DFT results

Formula, Space group, Functional, Bulk modulus [GPa]
RuRh₇, #225, r2SCAN meta-GGA, 290
Zr2Ge, I4/mcm, DFT (PBEsol), 130